Calculated properties

Compound, System, Method, Remark, Result
hydrogen interstitial close to the amorphous Al2O3/amorphous InGa3Zn2O8 interface, "0.9 Å deep in the amorphous InGa3Zn2O8 measured from interface #1, number of bonds: 1 to O for charge +1 e, 1 to Ga and 1 to Zn for charge -1 e", TASK, one site in one model; the glass itself may hold the carrier; its depth differs with its charge; the same calculation in HSE06 missed its lab check, +1/-1 trap level above the valence band edge of amorphous InGa3Zn2O8 2.64 eV
V_O + N near the interface of a-HfO2 on a-InGa3Zn2O8, "d_int = 2.0 Å (in a-HfO2, from interface #1)", HISS, one site in one model; a metastable level in HSE06; includes a wider rearrangement of the stack; the same calculation in HSE06 missed its lab check, +4/+3 trap level above the valence band edge of amorphous InGa3Zn2O8 3.65 eV; +2/+1 trap level above the valence band edge of amorphous InGa3Zn2O8 2.70 eV